{"compound": "Ba2AlTaO6 (barium aluminum tantalate)", "space_group": "Fm-3m", "method": "vdW-DF-cx", "bulk modulus [GPa]": 175}
{"compound": "AgYS2", "space_group": "I4_1/amd", "method": "r2SCAN+D3(BJ)", "mean electron mass [electron masses]": 0.28}
{"compound": "CsK2Na2H5", "space_group": "C2/m", "method": "r²SCAN", "energy of formation [eV per atom]": -0.2}
{"compound": "BaGeN2", "space_group": "P4/nmm", "method": "PBEsol", "energy of formation [eV per atom]": -0.4}
{"compound": "Sn4SSeTe2", "space_group": "R-3m", "method": "r²SCAN", "density [g/cm³]": 6.040, "mean distance to the nearest neighbour [Å]": 3.028, "lattice constant a [Å]": 4.350, "lattice constant c [Å]": 42.34, "mean distance from the Sn site to its 6 nearest neighbours [Å]": 3.072}
{"compound": "GaAl2As3", "space_group": "P3m1", "system": "+1% (10-10) biaxial strain", "method": "r²SCAN", "lattice constant c [Å]": 9.922, "density [g/cm³]": 4.165, "mean distance to the nearest neighbour [Å]": 2.460, "shortest distance from As to its first shell of neighbours [Å]": 2.458, "longest distance from As to its first shell of neighbours [Å]": 2.478, "strain normal to the (10-10) plane [%]": -0.588}
{"compound": "ZrNi2As2", "space_group": "I4/mmm", "method": "r²SCAN", "energy of formation [eV per atom]": -0.6}
{"compound": "AgZn5", "space_group": "P-62m", "method": "rVV10", "volume [Å³ per atom]": 16}
{"compound": "Hf2NbAu", "space_group": "P4/mmm", "method": "PET-MAD-S 1.6 (machine-learned potential)", "volume [Å³ per atom]": 20}
{"compound": "CaMg2S3", "space_group": "C2/m", "method": "HSE06", "theoretical band gap [eV]": 3.8}
{"compound": "BaAg2Se2", "space_group": "I4_1/amd", "method": "r²SCAN", "theoretical band gap [eV]": 2.3}
{"compound": "Mn2CoGe", "space_group": "F-43m", "system": "-3% (001) biaxial strain", "method": "HISS", "remark": "doubtful: the run may have ended in a false, metastable or unconverged electronic or spin state; without LO-TO splitting", "top optical phonon [cm⁻¹]": 270}